r²SCAN+U predicts that K3CrBrF6 (Pbam, orthorhombic) has an electrons per atom (filled shells, K 3p) of 6.0, a band centre from the valence band top (filled shells, K 3p) of -11.07 eV, an electrons per atom (filled shells, Cr 3d) of 3.7, a band centre from the valence band top (filled shells, Cr 3d) of -3.40 eV, an electrons per atom (filled shells, Br 4p) of 5.8 and a band centre from the valence band top (filled shells, Br 4p) of -0.27 eV.

r²SCAN+U predicts that MgGe2VO6 (P21/c, monoclinic) has an electrons per atom (filled shells, O 2p) of 5.1 and a band centre from the valence band top (filled shells, O 2p) of -5.71 eV.

r²SCAN+rVV10 predicts that CaLaBiO (P4/nmm, tetragonal) has an electrons per atom (filled shells, Bi 6p) of 4.4, a band centre from the Fermi level (filled shells, Bi 6p) of -1.19 eV, an electrons per atom (filled shells, O 2p) of 4.8 and a band centre from the Fermi level (filled shells, O 2p) of -4.38 eV.

r2SCAN predicts that PbBiF7 (P21) has an electrons per atom (filled shells, Pb 6s) of 0.8, a band centre from the valence band top (filled shells, Pb 6s) of -7.22 eV, an electrons per atom (filled shells, Pb 6p) of 0.6, a band centre from the valence band top (filled shells, Pb 6p) of -4.00 eV, an electrons per atom (filled shells, Bi 6s) of 1.9 and a band centre from the valence band top (filled shells, Bi 6s) of -6.99 eV.

r2SCAN gives Ag2AuSn (I-4m2, tetragonal) an electrons per atom (filled shells, Sn 5p) of 3.1 and a band centre from the Fermi level (filled shells, Sn 5p) of -3.75 eV.

r2SCAN predicts that BaSn (I41/amd, tetragonal) has an electrons per atom (filled shells, Ba 5p) of 6.0, a band centre from the Fermi level (filled shells, Ba 5p) of -14.29 eV, an electrons per atom (filled shells, Sn 5s) of 1.6, a band centre from the Fermi level (filled shells, Sn 5s) of -7.10 eV, an electrons per atom (filled shells, Sn 5p) of 3.5 and a band centre from the Fermi level (filled shells, Sn 5p) of -1.78 eV.

r2SCAN predicts that Y6NiSn2 (P-62m, hexagonal) has an electrons per atom (filled shells, Y 4d) of 2.0, a band centre from the Fermi level (filled shells, Y 4d) of -1.43 eV, an electrons per atom (filled shells, Ni 3d) of 8.8, a band centre from the Fermi level (filled shells, Ni 3d) of -1.83 eV, an electrons per atom (filled shells, Sn 5s) of 1.4 and a band centre from the Fermi level (filled shells, Sn 5s) of -7.41 eV.

r2SCAN gives HfZrTiZn (P4mm, tetragonal) an electrons per atom (filled shells, Zn 3d) of 9.9 and a band centre from the Fermi level (filled shells, Zn 3d) of -7.30 eV.

r2SCAN gives rock salt zirconium monophosphide an electrons per atom (filled shells, Zr 4d) of 3.1, a band centre from the Fermi level (filled shells, Zr 4d) of -3.60 eV, an electrons per atom (filled shells, P 3p) of 3.8 and a band centre from the Fermi level (filled shells, P 3p) of -4.19 eV.

r2SCAN predicts that La2Ir3CuGe4 (P-4m2, tetragonal) has an electrons per atom (filled shells, La 5d) of 2.2, a band centre from the Fermi level (filled shells, La 5d) of -2.78 eV, an electrons per atom (filled shells, La 4f) of 0.2, a band centre from the Fermi level (filled shells, La 4f) of -1.92 eV, an electrons per atom (filled shells, Ir 5d) of 8.1 and a band centre from the Fermi level (filled shells, Ir 5d) of -2.84 eV.

r2SCAN predicts that Y2P4O13 (C2221, orthorhombic) has an electrons per atom (filled shells, Y 4d) of 1.1, a band centre from the valence band top (filled shells, Y 4d) of -3.28 eV, an electrons per atom (filled shells, P 3p) of 1.1, a band centre from the valence band top (filled shells, P 3p) of -5.35 eV, an electrons per atom (filled shells, O 2p) of 5.0 and a band centre from the valence band top (filled shells, O 2p) of -2.70 eV.

r²SCAN+rVV10 predicts that NaCa2ScCl8 (P2/m, monoclinic) has an electrons per atom (filled shells, Sc 3d) of 1.5, an electrons per atom (filled shells, Cl 3p) of 5.7 and a band centre from the valence band top (filled shells, Cl 3p) of -1.24 eV.